Formula  Space group  System  Theory  Remark  Result
orthorhombic stannane  Cmcm  -  DFT (LDA)  -  average volume per atom 9.9 Å^3/atom
trigonal VSn₂S₆  P3̄m1  at 2 GPa  DFT (r2SCAN)  doubtful: the average over energy may be far from the value at the Fermi level itself, and can even change the other way  electronic DOS in a window of about ±0.2 eV centered on the Fermi energy 0.276 states/eV per atom